Within rev-vdW-DF2, solid-state V(C5H5)2F (molecular crystal, space group P2/c, Z = 4 in the primitive cell) (remark: this method missed its lab check on differences between like compounds) is found to have a zero-point energy contribution to the sublimation enthalpy of -4.2 kJ mol⁻¹.

Within rev-vdW-DF2, solid Ti(C6H10NO2)2(OtBu)2 (C6H10NO2 has SMILES CC([O-])=CC(=O)N(C)C) (molecular crystal, space group C2/c, 2 formula units per primitive cell) (remark: this method missed its lab check on differences between like compounds) is found to have a zero-point energy contribution to the sublimation enthalpy of -5.4 kJ mol⁻¹.

solid Mn(C7H11)(PMe3)(CO)2 (C7H11 has SMILES C=C(C)[CH-]C(=C)C) (molecular crystal, space group Pnma, Z = 4) was studied in rev-vdW-DF2 (remark: this method missed its lab check on differences between like compounds), where its zero-point energy contribution to the sublimation enthalpy equals -4.6 kJ mol⁻¹.

Within rev-vdW-DF2, the W(C5H4tBu)2Cl2 crystal (molecular crystal, space group P21, hypothetical packing copied from the Mo analogue) (remark: this method missed its lab check on differences between like compounds) is found to have a zero-point energy contribution to the sublimation enthalpy of -3.4 kJ mol⁻¹.

the sublimation Al2(C4H11OSi)2(CH2SiMe3)4(s) → Al2(C4H11OSi)2(CH2SiMe3)4(g) (C4H11OSi has SMILES C[Si](C)(C)C[O-], CH2SiMe3 has SMILES C[Si](C)(C)[CH2-]) (hypothetical molecular crystal isostructural with its gallium counterpart, space group P-1, 2 formula units per primitive cell) was studied in rev-vdW-DF2 (remark: this method missed its lab check on differences between like compounds), where its zero-point energy contribution to the sublimation enthalpy equals -4.2 kJ mol⁻¹.

solid Ga(C7H14NOS)3 (C7H14NOS has SMILES CC(C)N(C(=O)[S-])C(C)C) (molecular crystal, space group P-1, 2 formula units per primitive cell, hypothetical packing copied from the In analogue) was studied in rev-vdW-DF2 (remark: this method missed its lab check on differences between like compounds), where its zero-point energy contribution to the sublimation enthalpy equals -3.9 kJ mol⁻¹.

solid Mn(C6H5O)(CO)3 (C6H5O has SMILES [O-]C=C1C=CC=C1) (molecular crystal, space group P21/c, Z = 4 in the primitive cell) was studied in rev-vdW-DF2 (remark: this method missed its lab check on differences between like compounds), where its zero-point energy contribution to the sublimation enthalpy equals -4.4 kJ mol⁻¹.

Within rev-vdW-DF2, solid Fe(C14H15)(C5Me5) (C14H15 has SMILES Cc1c2c(c(C)[c-]3cccc13)CCC2) (molecular crystal, space group P-1, Z = 2 in the primitive cell) (remark: this method missed its lab check on differences between like compounds) is found to have a zero-point energy contribution to the sublimation enthalpy of -3.4 kJ mol⁻¹.